Simulation summary

According to PBEsol, aluminum on the silicon site (Al<sub>Si</sub>) (site 7 of 8) in RuCoNi<sub>6</sub>Si<sub>8</sub> (Pm, No. 6) (1 out of 16) has a density of states within about 0.4 eV of the Fermi energy of 0.286 states/eV per atom.